r2SCAN+rVV10 predicts that Hf0.25Zr0.75O2 in the antipolar orthorhombic Pbca structure with a non-compensated O vacancy content of 4.69% (per O site) (stress-free, one quasi-random Zr24Hf8O61 cell) (remark: not checked against measurements) has a shortest edge of the pseudocubic cell of 5.025 Å, a middle edge of the pseudocubic cell of 5.043 Å and a longest edge of the pseudocubic cell of 5.250 Å.

LDA predicts that tetragonal (P42/nmc) ZrO2 with Al on 6.25% of the cation sites and compensating vacancies on 1.56% of the O sites (clamped to the polar phase's (001) plane at -3% biaxial strain, in its own lowest orientation, one quasi-random Zr30Al2O63 cell) (remark: not checked against measurements) has a shortest edge of the pseudocubic cell of 4.850 Å, a middle edge of the pseudocubic cell of 5.034 Å and a longest edge of the pseudocubic cell of 5.157 Å.

r2SCAN+rVV10 gives ZrO2 in the tetragonal P42/nmc phase with 6.25% lanthanum and 6.25% niobium substitution on the cation sublattice (stress-free, one quasi-random Zr28La2Nb2O64 cell) (remark: not checked against measurements) a shortest edge of the pseudocubic cell of 5.110 Å, a middle edge of the pseudocubic cell of 5.131 Å and a longest edge of the pseudocubic cell of 5.225 Å.

PBEsol gives polar orthorhombic (Pca21) Hf0.5Zr0.5O2 with Ca on 3.12% of the cation sites and compensating vacancies on 1.56% of the O sites (clamped to the polar phase's (001) plane at 0% biaxial strain, in its own lowest orientation, one quasi-random Zr16Hf15CaO63 cell) (remark: not checked against measurements) a shortest edge of the pseudocubic cell of 5.039 Å, a middle edge of the pseudocubic cell of 5.076 Å and a longest edge of the pseudocubic cell of 5.245 Å.

r2SCAN+rVV10 predicts that monoclinic Hf0.25Zr0.75O2 (P21/c) missing 3.12% of its O atoms, with the resulting vacancies uncompensated (stress-free, one quasi-random Zr24Hf8O62 cell) (remark: not checked against measurements) has a shortest edge of the pseudocubic cell of 5.116 Å, a middle edge of the pseudocubic cell of 5.218 Å and a longest edge of the pseudocubic cell of 5.273 Å.

LDA gives non-polar orthorhombic (Pbcn) HfO2 with Y on 6.25% of the cation sites and Ta on 6.25% of the cation sites (stress-free, one quasi-random Hf28Y2Ta2O64 cell) (remark: not checked against measurements) a shortest edge of the pseudocubic cell of 4.901 Å, a middle edge of the pseudocubic cell of 5.149 Å and a longest edge of the pseudocubic cell of 5.638 Å.

PBEsol predicts that HfO2 in the tetragonal P42/nmc phase with 6.25% aluminum and 6.25% tantalum substitution on the cation sublattice (stress-free, one quasi-random Hf28Al2Ta2O64 cell) (remark: not checked against measurements; the tetragonal cell is distorted, and is tetragonal only on average) has a shortest edge of the pseudocubic cell of 5.031 Å, a middle edge of the pseudocubic cell of 5.073 Å and a longest edge of the pseudocubic cell of 5.217 Å.

r2SCAN+rVV10 gives Pca2₁ Hf0.5Zr0.5O2 (clamped to the polar phase's (111) plane at 0% biaxial strain, in its own lowest orientation, one quasi-random Hf16Zr16O64 cell) (remark: not checked against measurements) a shortest edge of the pseudocubic cell of 5.041 Å, a middle edge of the pseudocubic cell of 5.063 Å and a longest edge of the pseudocubic cell of 5.249 Å.

r2SCAN gives tetragonal P42/nmc ZrO2 co-doped with La on 6.25% of cation sites and F on 3.12% of anion sites (stress-free, one quasi-random Zr30La2O62F2 cell) (remark: not checked against measurements) a shortest edge of the pseudocubic cell of 5.132 Å, a middle edge of the pseudocubic cell of 5.148 Å and a longest edge of the pseudocubic cell of 5.262 Å.

r2SCAN+rVV10 predicts that Gd-doped m-HfO2 (P21/c), 6.25 cat% Gd, with 1.56% compensating O vacancies (clamped to the polar phase's (111) plane at +2% biaxial strain, in its own lowest orientation, one quasi-random Hf30Gd2O63 cell) (remark: not checked against measurements) has a shortest edge of the pseudocubic cell of 4.971 Å, a middle edge of the pseudocubic cell of 5.124 Å and a longest edge of the pseudocubic cell of 5.309 Å.

r2SCAN+rVV10 gives the nonpolar orthorhombic Pbcn polymorph of HfO2 (clamped to the polar phase's (001) plane at -3% biaxial strain, in its own lowest orientation) (remark: not checked against measurements) a shortest edge of the pseudocubic cell of 4.868 Å, a middle edge of the pseudocubic cell of 5.074 Å and a longest edge of the pseudocubic cell of 5.793 Å.

r2SCAN+rVV10 predicts that antipolar orthorhombic (Pbca) ZrO2 with Mg on 3.12% of the cation sites and compensating vacancies on 1.56% of the O sites (clamped to the polar phase's (111) plane at -2% biaxial strain, in its own lowest orientation, one quasi-random Zr31MgO63 cell) (remark: not checked against measurements) has a shortest edge of the pseudocubic cell of 5.005 Å, a middle edge of the pseudocubic cell of 5.061 Å and a longest edge of the pseudocubic cell of 5.219 Å.

LDA predicts that vacancy-compensated Mg-doped ZrO2 in the antipolar Pbca structure, 3.12% Mg on cation sites, 1.56% V_O on O sites (stress-free, one quasi-random Zr31MgO63 cell) (remark: not checked against measurements) has a shortest edge of the pseudocubic cell of 4.985 Å, a middle edge of the pseudocubic cell of 5.042 Å and a longest edge of the pseudocubic cell of 5.202 Å.

PBEsol predicts that m-HfO2 (space group P21/c) with substitutional La at 6.25% and Y at 6.25% of cation sites plus charge-compensating vacancies at 3.12% of O sites (stress-free, one quasi-random Hf28La2Y2O62 cell) (remark: not checked against measurements) has a shortest edge of the pseudocubic cell of 5.142 Å, a middle edge of the pseudocubic cell of 5.216 Å and a longest edge of the pseudocubic cell of 5.300 Å.

r2SCAN predicts that P21/c ZrO2 (clamped to the polar phase's (111) plane at +3% biaxial strain, in its own lowest orientation) (remark: not checked against measurements) has a shortest edge of the pseudocubic cell of 5.010 Å, a middle edge of the pseudocubic cell of 5.181 Å and a longest edge of the pseudocubic cell of 5.372 Å.

HSE06 gives m-HfO2 (space group P21/c) with substitutional La at 6.25% and Si at 3.12% of cation sites plus charge-compensating vacancies at 1.56% of O sites (stress-free, one quasi-random Hf29La2SiO63 cell) (remark: not checked against measurements) a shortest edge of the pseudocubic cell of 5.180 Å, a middle edge of the pseudocubic cell of 5.194 Å and a longest edge of the pseudocubic cell of 5.352 Å.

LDA gives m-ZrO2 (space group P21/c) with substitutional La at 6.25% and Al at 6.25% of cation sites plus charge-compensating vacancies at 3.12% of O sites (stress-free, one quasi-random Zr28La2Al2O62 cell) (remark: not checked against measurements) a shortest edge of the pseudocubic cell of 5.105 Å, a middle edge of the pseudocubic cell of 5.181 Å and a longest edge of the pseudocubic cell of 5.210 Å.

PBEsol gives monoclinic (P21/c) Hf0.5Zr0.5O2 with Ba on 3.12% of the cation sites and compensating vacancies on 1.56% of the O sites (clamped to the polar phase's (111) plane at 0% biaxial strain, in its own lowest orientation, one quasi-random Zr16Hf15BaO63 cell) (remark: not checked against measurements) a shortest edge of the pseudocubic cell of 5.102 Å, a middle edge of the pseudocubic cell of 5.195 Å and a longest edge of the pseudocubic cell of 5.387 Å.

LDA gives monoclinic (P21/c) Hf0.5Zr0.5O2 with uncompensated vacancies on 1.56% of the O sites (clamped to the polar phase's (111) plane at 0% biaxial strain, in its own lowest orientation, one quasi-random Hf16Zr16O63 cell) (remark: not checked against measurements; the monoclinic phase is strongly distorted) a shortest edge of the pseudocubic cell of 5.027 Å, a middle edge of the pseudocubic cell of 5.140 Å and a longest edge of the pseudocubic cell of 5.332 Å.

r2SCAN+rVV10 gives t-phase ZrO2 (P42/nmc) with 6.25% In (cation-site basis) and 1.56% compensating O vacancies (O-site basis) (clamped to the polar phase's (111) plane at 0% biaxial strain, in its own lowest orientation, one quasi-random Zr30In2O63 cell) (remark: not checked against measurements) a shortest edge of the pseudocubic cell of 5.087 Å, a middle edge of the pseudocubic cell of 5.093 Å and a longest edge of the pseudocubic cell of 5.206 Å.

r2SCAN predicts that P42/nmc Hf0.5Zr0.5O2 containing 6.25 cation% Y, 6.25 cation% Sc and compensating vacancies on 3.12% of O sites (stress-free, one quasi-random Hf14Zr14Y2Sc2O62 cell) (remark: not checked against measurements) has a shortest edge of the pseudocubic cell of 5.098 Å, a middle edge of the pseudocubic cell of 5.098 Å and a longest edge of the pseudocubic cell of 5.164 Å.

r2SCAN gives tetragonal (P42/nmc) Hf0.5Zr0.5O2 with Gd on 18.8% of the cation sites and compensating vacancies on 4.69% of the O sites (stress-free, one quasi-random Hf13Zr13Gd6O61 cell) (remark: not checked against measurements; the tetragonal cell is distorted, and is tetragonal only on average; nearer to cubic than to tetragonal) a shortest edge of the pseudocubic cell of 5.155 Å, a middle edge of the pseudocubic cell of 5.165 Å and a longest edge of the pseudocubic cell of 5.166 Å.

PBEsol gives antipolar o-HfO2 (Pbca) with Ce substituted at 6.25% of the cation sites (clamped to the polar phase's (111) plane at -3% biaxial strain, in its own lowest orientation, one quasi-random Hf30Ce2O64 cell) (remark: not checked against measurements) a shortest edge of the pseudocubic cell of 4.976 Å, a middle edge of the pseudocubic cell of 5.019 Å and a longest edge of the pseudocubic cell of 5.176 Å.

LDA predicts that antipolar o-ZrO2 (Pbca) with Sn substituted at 37.5% of the cation sites (stress-free, one quasi-random Zr20Sn12O64 cell) (remark: not checked against measurements) has a shortest edge of the pseudocubic cell of 4.983 Å, a middle edge of the pseudocubic cell of 5.034 Å and a longest edge of the pseudocubic cell of 5.191 Å.

r2SCAN gives Ba-doped m-HfO2 (P21/c), 3.12 cat% Ba, with 1.56% compensating O vacancies (clamped to the polar phase's (111) plane at 0% biaxial strain, in its own lowest orientation, one quasi-random Hf31BaO63 cell) (remark: not checked against measurements; the monoclinic phase is strongly distorted) a shortest edge of the pseudocubic cell of 5.083 Å, a middle edge of the pseudocubic cell of 5.173 Å and a longest edge of the pseudocubic cell of 5.436 Å.

r2SCAN+rVV10 gives Ga-doped m-Hf0.5Zr0.5O2 (P21/c), 6.25 cat% Ga, with 1.56% compensating O vacancies (clamped to the polar phase's (001) plane at +1% biaxial strain, in its own lowest orientation, one quasi-random Hf15Zr15Ga2O63 cell) (remark: not checked against measurements) a shortest edge of the pseudocubic cell of 5.077 Å, a middle edge of the pseudocubic cell of 5.162 Å and a longest edge of the pseudocubic cell of 5.296 Å.

LDA gives vacancy-compensated Ca-doped HfO2 in the antipolar Pbca structure, 9.38% Ca on cation sites, 4.69% V_O on O sites (stress-free, one quasi-random Hf29Ca3O61 cell) (remark: not checked against measurements) a shortest edge of the pseudocubic cell of 5.004 Å, a middle edge of the pseudocubic cell of 5.063 Å and a longest edge of the pseudocubic cell of 5.133 Å.

r2SCAN+rVV10 gives HfO2 in the antipolar orthorhombic Pbca structure with a non-compensated O vacancy content of 1.56% (per O site) (clamped to the polar phase's (111) plane at +2% biaxial strain, in its own lowest orientation, Hf32O63 cell) (remark: not checked against measurements) a shortest edge of the pseudocubic cell of 5.046 Å, a middle edge of the pseudocubic cell of 5.076 Å and a longest edge of the pseudocubic cell of 5.265 Å.

LDA predicts that HfO2 in the monoclinic P21/c phase, Y substituting on 12.5% of cation sites and F on 6.25% of anion sites (stress-free, one quasi-random Hf28Y4O60F4 cell) (remark: not checked against measurements) has a shortest edge of the pseudocubic cell of 5.111 Å, a middle edge of the pseudocubic cell of 5.161 Å and a longest edge of the pseudocubic cell of 5.260 Å.

r2SCAN+rVV10 gives tetragonal (P42/nmc) ZrO2 with Cd on 9.38% of the cation sites and compensating vacancies on 4.69% of the O sites (stress-free, one quasi-random Zr29Cd3O61 cell) (remark: not checked against measurements; the tetragonal cell is distorted, and is tetragonal only on average) a shortest edge of the pseudocubic cell of 5.098 Å, a middle edge of the pseudocubic cell of 5.129 Å and a longest edge of the pseudocubic cell of 5.140 Å.

HSE06 predicts that monoclinic (P21/c) HfO2 with Y on 6.25% of the cation sites, Ti on 3.12% of the cation sites and compensating vacancies on 1.56% of the O sites (stress-free, one quasi-random Hf29Y2TiO63 cell) (remark: not checked against measurements) has a shortest edge of the pseudocubic cell of 5.152 Å, a middle edge of the pseudocubic cell of 5.182 Å and a longest edge of the pseudocubic cell of 5.306 Å.

r2SCAN predicts that Gd-doped m-Hf0.5Zr0.5O2 (P21/c), 12.5 cat% Gd, with 3.12% compensating O vacancies (stress-free, one quasi-random Hf14Zr14Gd4O62 cell) (remark: not checked against measurements) has a shortest edge of the pseudocubic cell of 5.185 Å, a middle edge of the pseudocubic cell of 5.235 Å and a longest edge of the pseudocubic cell of 5.342 Å.